Computed values

Calculations on a nanosheet of niobium disulfide (+2% uniaxial strain in its plane, at right angles to a shortest lattice vector, other dimensions held) with PET-OMat-S (machine-learned potential) (remark: without LO-TO splitting) yield a highest-frequency Γ mode without LO–TO splitting of 370 cm⁻¹.
Calculations on tungsten in Im-3m, #229 (-0.5% uniaxial strain along [110]) with MACE-MPA-0 (machine-learned potential) yield a strain energy E_s of 0.492 meV atom⁻¹ and a uniaxial stress σ (positive in tension) of -1.974 GPa.
With r2SCAN, we obtain for In6GaSb7 in R3 a density of 5.585 g cm⁻³, a mean nearest-neighbor separation of 2.773 Å, an a of 12.15 Å, a cell parameter along the c axis of 11.25 Å and a mean distance between the antimony site and the 4 closest atoms of 2.813 Å.
Calculations on SnNS3 in R-3 with LDA (remark: doubtful: it includes the strain energy of another functional's geometry) yield an E_form of -0.14 eV/atom.